Calculated properties

Ba₆Ca₂Ru₃TaO₁₈ [P3m1] by a search for hops corrected in HSE06 (with a learned potential, which alone relaxed some or all structures) => lowest barrier to long-range interstitial Cu migration with the HSE06 hybrid functional 1.722 eV
barium digermanate (BaGe₂O₅) [Cmce] by a search for hops corrected in HSE06 (with a learned potential, which alone relaxed some or all structures) => lowest barrier to long-range interstitial Cu migration with the HSE06 hybrid functional 0.236 eV
cadmium orthovanadate (Cd₃V₂O₈) [Cmce], ion: Cu, by: interstitial, directions: 1 by a search for hops corrected in HSE06 (with a learned potential, which alone relaxed some or all structures) => lowest barrier to long-range interstitial Cu migration with the HSE06 hybrid functional 0.41 eV
tetrarooseveltite (bismuth(III) arsenate) by HSE06 (on a learned potential's structures, which DFT didn't relax again where its forces were small, with any size correction from that potential's own relaxations, and in HSE06's lattice) => lowest barrier to long-range interstitial Cu migration with the HSE06 hybrid functional 0.918 eV
Ba₃CoO₅ [I4/mcm] by HSE06 (on a learned potential's structures, which DFT didn't relax again where its forces were small, with any size correction from that potential's own relaxations, and in HSE06's lattice) (remark: here with no correction for the supercell's size) => lowest barrier to long-range interstitial Cu migration with the HSE06 hybrid functional 0.64 eV
wolframite-type manganese molybdate by HSE06 (on a learned potential's structures, which DFT didn't relax again where its forces were small, with any size correction from that potential's own relaxations, and in HSE06's lattice) => lowest barrier to long-range interstitial Cu migration with the HSE06 hybrid functional 0.284 eV
Ga4TiO8 [C2/m] by HSE06 (on a learned potential's structures, which DFT didn't relax again where its forces were small, with any size correction from that potential's own relaxations, and in HSE06's lattice) => lowest barrier to long-range interstitial Cu migration with the HSE06 hybrid functional 0.142 eV
La₃Mn₂Sb₃O₁₄ [R3̄m] by HSE06 (on a learned potential's structures, which DFT didn't relax again where its forces were small, with any size correction from that potential's own relaxations, and in HSE06's lattice) => lowest barrier to long-range interstitial Cu migration with the HSE06 hybrid functional 1.206 eV
BaLa₂PdO₅ [P4/mbm], ion: Cu, by: interstitial, directions: 1 by a search for hops corrected in HSE06 (with a learned potential, which alone relaxed some or all structures) => lowest barrier to long-range interstitial Cu migration with the HSE06 hybrid functional 0.802 eV
Ca3Ga2O6 [I4/mmm] by HSE06 (on a learned potential's structures, which DFT didn't relax again where its forces were small, with any size correction from that potential's own relaxations, and in HSE06's lattice) (remark: here with no correction for the supercell's size) => lowest barrier to long-range interstitial Cu migration with the HSE06 hybrid functional 0.321 eV
BiInTeO₆ [P3̄1c] by a search for hops corrected in HSE06 (with a learned potential, which alone relaxed some or all structures) (remark: here with no correction for the supercell's size) => lowest barrier to long-range interstitial Cu migration with the HSE06 hybrid functional 0.153 eV
lanthanum zirconate (La₂Zr₂O₇) [Fd3̄m], ion: Cu, by: interstitial, directions: 1 by a search for hops corrected in HSE06 (with a learned potential, which alone relaxed some or all structures) => lowest barrier to long-range interstitial Cu migration with the HSE06 hybrid functional 1.197 eV
pyrochlore calcium pyroniobate by a search for hops corrected in HSE06 (with a learned potential, which alone relaxed some or all structures) => lowest barrier to long-range interstitial Cu migration with the HSE06 hybrid functional 1.828 eV
RbK₂ScV₂O₈ [P3̄m1] by a search for hops corrected in HSE06 (with a learned potential, which alone relaxed some or all structures) => lowest barrier to long-range interstitial Cu migration with the HSE06 hybrid functional 0.598 eV
Ca₆ScCr(BO₃)₆ [R3̄] by HSE06 (on a learned potential's structures, which DFT didn't relax again where its forces were small, with any size correction from that potential's own relaxations, and in HSE06's lattice) => lowest barrier to long-range interstitial Cu migration with the HSE06 hybrid functional 0.525 eV
Mg₃WO₆ [R3̄] by a search for hops corrected in HSE06 (with a learned potential, which alone relaxed some or all structures) => lowest barrier to long-range interstitial Cu migration with the HSE06 hybrid functional 0.624 eV
praseodymium gallate (PrGaO₃) [Pnma], ion: Cu, by: interstitial, directions: 1 by a search for hops corrected in HSE06 (with a learned potential, which alone relaxed some or all structures) => lowest barrier to long-range interstitial Cu migration with the HSE06 hybrid functional 0.531 eV
LiFeGeO₄ [R3], ion: Cu, by: interstitial, directions: 1 by HSE06 (on a learned potential's structures, which DFT didn't relax again where its forces were small, with any size correction from that potential's own relaxations, and in HSE06's lattice) => lowest barrier to long-range interstitial Cu migration with the HSE06 hybrid functional 0.518 eV
schafarzikite-type NiSb₂O₄, ion: Cu, by: interstitial, directions: 1 by a search for hops corrected in HSE06 (with a learned potential, which alone relaxed some or all structures) (remark: here with no correction for the supercell's size) => lowest barrier to long-range interstitial Cu migration with the HSE06 hybrid functional 0.319 eV
manganese metasilicate (MnSiO₃) [C2/c] by HSE06 (on a learned potential's structures, which DFT didn't relax again where its forces were small, with any size correction from that potential's own relaxations, and in HSE06's lattice) (remark: here with no correction for the supercell's size) => lowest barrier to long-range interstitial Cu migration with the HSE06 hybrid functional 0.444 eV
SrSi₂O₅ [Cmce], ion: Cu, by: interstitial, directions: 1 by a search for hops corrected in HSE06 (with a learned potential, which alone relaxed some or all structures) => lowest barrier to long-range interstitial Cu migration with the HSE06 hybrid functional 0.082 eV
CaTiGeO₅ [C2/c] by HSE06 (on a learned potential's structures, which DFT didn't relax again where its forces were small, with any size correction from that potential's own relaxations, and in HSE06's lattice) => lowest barrier to long-range interstitial Cu migration with the HSE06 hybrid functional 0.934 eV
cubic perovskite BZO by a search for hops corrected in HSE06 (with a learned potential, which alone relaxed some or all structures) => lowest barrier to long-range interstitial Cu migration with the HSE06 hybrid functional 1.315 eV
ZrSiO4 [I41/amd] by HSE06 (on a learned potential's structures, which DFT didn't relax again where its forces were small, with any size correction from that potential's own relaxations, and in HSE06's lattice) => lowest barrier to long-range interstitial Cu migration with the HSE06 hybrid functional 0.007 eV
In2Ti2O7 [C2/m] by HSE06 (on a learned potential's structures, which DFT didn't relax again where its forces were small, with any size correction from that potential's own relaxations, and in HSE06's lattice) => lowest barrier to long-range interstitial Cu migration with the HSE06 hybrid functional 0.347 eV
Ba3Hf2O7 [I4/mmm] by HSE06 (on a learned potential's structures, which DFT didn't relax again where its forces were small, with any size correction from that potential's own relaxations, and in HSE06's lattice) => lowest barrier to long-range interstitial Cu migration with the HSE06 hybrid functional 0.455 eV
Gd₃YO₆ [Ia3̄], ion: Cu, by: interstitial, directions: 1 by a search for hops corrected in HSE06 (with a learned potential, which alone relaxed some or all structures) (remark: here with no correction for the supercell's size) => lowest barrier to long-range interstitial Cu migration with the HSE06 hybrid functional 0.986 eV
calcium tellurate (CaTeO₄) [P2/c], ion: Cu, by: interstitial, directions: 1 by a search for hops corrected in HSE06 (with a learned potential, which alone relaxed some or all structures) (remark: here with no correction for the supercell's size) => lowest barrier to long-range interstitial Cu migration with the HSE06 hybrid functional 0.227 eV
CaHgO₂ [R3̄m], ion: Cu, by: interstitial, directions: 1 by HSE06 (on a learned potential's structures, which DFT didn't relax again where its forces were small, with any size correction from that potential's own relaxations, and in HSEsol's lattice) => lowest barrier to long-range interstitial Cu migration with the HSE06 hybrid functional 0.935 eV
FeAs₂O₆ [P3̄1m] by a search for hops corrected in HSE06 (with a learned potential, which alone relaxed some or all structures) => lowest barrier to long-range interstitial Cu migration with the HSE06 hybrid functional 0.061 eV
SrInReO₆ [P3̄1c], ion: Cu, by: interstitial, directions: 1 by a search for hops corrected in HSE06 (with a learned potential, which alone relaxed some or all structures) => lowest barrier to long-range interstitial Cu migration with the HSE06 hybrid functional 0.159 eV
FeGa2O4 [Imma] by a search for hops corrected in HSE06 (with a learned potential, which alone relaxed some or all structures) => lowest barrier to long-range interstitial Cu migration with the HSE06 hybrid functional 0.475 eV